## PtSbS (space group P2$_1$3)
r2SCAN+rVV10 results
surface energy of the lowest termination of the easiest face: 0.55 J/m²

## RbAlSiO$_4$ (1 0 0) surface (space group Pnma)
r2SCAN results
ionization potential: 5.24 eV

## magnesium tetraboride (MgB$_4$) (space group Pnma)
r2SCAN+rVV10 results
energy of the cheapest swap of two unlike atoms: 7.04 eV

## BaPd$_5$Si$_2$ (space group Immm)
r2SCAN results
volume: 18.1 Å³ per atom

## AgCdInS$_3$ (space group Cm)
HSE06 results
calculated least direct gap: 1.26 eV

## ScHf4N5 (space group R-3m), interstitial B
r2SCAN results
change of the cell's net moment with one B atom added: 0.00 μB

## CdGaPS (space group R3m)
r2SCAN results
volume: 23.6 Å³ per atom

## Sc$_2$In$_4$O$_9$ (space group P$\bar{3}$c1), neutral missing O atom
r2SCAN+rVV10 results
change of the net moment by a vacancy: 0.00 μB

## ordered Cd$_{0.5}$Zn$_{0.5}$SiAs$_2$ (space group I$\bar{4}$)
the study of doping limits (r2SCAN, against HSE06's band edges) results
n-type doping limit below the conduction-band bottom: 0.40 eV
p-type doping limit above the valence-band top: -0.09 eV
lower doping limit: -0.09 eV

## K$_3$TlPr$_4$Te$_8$ (space group R$\bar{3}$m), neutral missing Tl atom, Tl-rich
r2SCAN+rVV10 results
formation energy: 1.60 eV

## HfSeI (0 0 1) surface (space group Pmmn)
r2SCAN results
surface energy: 0.03 J/m²

## BiInO$_4$ (space group Cmmm), F in an interstitial position
r2SCAN results
change of the cell's net moment with one F atom added: 0.00 μB

## Pt$_5$S$_4$ (space group P2$_1$/c)
r2SCAN results
net magnetic moment: 0.00 μB per atom

## AgAu$_3$In$_4$Te$_8$ (space group P1)
r2SCAN+rVV10 results
net magnetic moment: 0.00 μB per atom

## Ca$_3$Cu$_2$Zn$_3$ (space group Cmcm)
r2SCAN results
density: 4.38 g/cm³
energy above competing phases: 10 meV/atom
cohesive energy: 2.53 eV/atom
states at Fermi level: 0.64 per eV per atom

## ordered Cd$_{0.6}$Zn$_{0.4}$Te$_{0.2}$Se$_{0.8}$ (1 0 0) surface (space group Cm)
r2SCAN+rVV10 results
semilocal ionisation energy: 5.71 eV
semilocal electron affinity: 4.59 eV

## Zn$_3$Ga$_2$Ge$_3$N$_8$ (space group P$\bar{4}$)
r2SCAN results
density: 6.10 g/cm³
energy above competing phases: 12 meV/atom
cohesive energy: 4.16 eV/atom

## ordered Rb$_{0.5}$Na$_{2.5}$Bi (space group Immm)
r2SCAN+rVV10 results
volume: 38.4 Å³ per atom

## Ca$_3$Ag$_8$ (space group Im$\bar{3}$m)
r2SCAN results
density: 6.69 g/cm³
energy above competing phases: 38 meV/atom
cohesive energy: 2.86 eV/atom
states at Fermi level: 0.41 per eV per atom

## SrCaU2O8 (space group R-3m)
r2SCAN results
shear modulus: 61 GPa
Young's modulus: 162 GPa

## Zr$_2$Zn$_2$Al (0 1 0) surface (space group Cmmm)
r2SCAN results
work function: 4.72 eV

## YMoO$_3$ (space group Pnma)
r2SCAN+U, quasi-harmonic to first order results
mean linear thermal expansion at 300 K by r2SCAN+U: 7.0 10⁻⁶/K
mean linear thermal expansion from 300 to 1000 K by r2SCAN+U: 8.1 10⁻⁶/K
mean Grüneisen parameter at 300 K by r2SCAN+U: 1.40
thermal pressure coefficient at 300 K by r2SCAN+U: 3.71 MPa/K

## ThRu$_3$Si$_2$ (space group P6/mmm)
r2SCAN results
shear modulus: 98 GPa
Young's modulus: 255 GPa

## K$_2$AuZn (space group R3m)
r2SCAN+rVV10 results
formation energy: -0.15 eV per atom